First-principles data

t-hafnium oxide by derived from the RPA on the volume (on r²SCAN's orbitals) => mass density ρ within the random phase approximation (RPA) 10.68 g/cc [experiment: HfO2 (tetragonal, P42/nmc): density = 10010 kg/m³]
Si2O3NH (R3m) by derived from the RPA on the volume (on r²SCAN's orbitals) => mass density ρ within the random phase approximation (RPA) 1.81 g/cc